r2SCAN+D3(BJ) run on InGaZnO4 [R3m] finished: atomic volume = 12 Å^3/atom
SevenNet-l3i5 (machine-learned potential) run on ordered Sn0.5Ge0.5P [#122] (remark: doubtful: it relaxed to a cell whose proportions differ from the given one's by over 8%; without LO-TO splitting) finished: highest optical phonon frequency at Γ = 325 cm-1
DFT (r2SCAN) run on orthorhombic cadmium titanium oxide [#62] finished: hole effective mass m_h* harmonically averaged over directions = 5.054 m_e, median optical excitation energy = 5.527 eV
MACE-MPA-0 (machine-learned potential) run on BaCuBi intermetallic [#194] finished: ΔH_f = -0.5 eV atom⁻¹
PET-OMAD-S (machine-learned potential) run on Ag3AsS4 (silver thioarsenate) [#121] finished: VRH shear modulus G = 13.13 GPa, Hill-averaged Young's modulus = 36.78 GPa, c11 = 72.59 GPa, c12 = 57.65 GPa, c13 = 55.71 GPa, c33 = 71.66 GPa
r2SCAN+rVV10 run on C5FeSe5 [#15] finished: first-shell ⟨d⟩ at the Se site = 1.685 angstrom
DFT-PBEsol run on Ga4Al3As7 (gallium aluminum arsenide) [#146], external pressure of 6 GPa finished: atomic volume = 21 Å^3/atom
DFT (r2SCAN) run on LiAs3O8 [#12], under biaxial strain of +1.5% in the (001) plane finished: largest O–ligand distance in the first coordination shell = 1.859 angstrom, strain along the (001) plane normal = -0.870 %
SevenNet-0 (machine-learned potential) run on PbSnMgSe3 [P21/m] finished: atomic volume = 30 Å^3/atom
DFT (r2SCAN) run on Ta2W2Co intermetallic [#139], constrained to the Ta2W2Ru lattice finished: net magnetic moment μ = 0.4 μ_B/atom
r2SCAN+D3(BJ) run on 3R-tantalum(IV) sulfide, ε_[1-100] = +0.5%, uniaxial finished: strain averaged over the two transverse directions = -0.101 %
SCAN run on Sr3Sc2O5Te [#123] finished: computed E_g (direct) = 2.866 eV
SevenNet-l3i5 (machine-learned potential) run on Ag8Fe intermetallic [#139] (remark: not the ground state) finished: c44 = 37.20 GPa, isotropic Poisson ratio (VRH) = 0.382, longitudinal sound velocity v_l (polycrystalline) = 3.807 km s⁻¹, transverse acoustic velocity v_T in polycrystalline form = 1.663 km s⁻¹, Debye temperature derived from elastic moduli = 215.2 K
r2SCAN+rVV10 run on TiCo4Pt intermetallic [#216], under biaxial strain of -1% in the (111) plane (remark: doubtful) finished: net magnetic moment μ = 1.1 μ_B/atom
OFR2 run on CClN [#129] (remark: doubtful: it includes the strain energy of another functional's geometry) finished: ΔH_f = 0.3 eV atom⁻¹
PET-OMat-S (machine-learned potential) run on Mn5Ni intermetallic [#189] (remark: without LO-TO splitting) finished: highest optical phonon frequency at Γ = 274 cm-1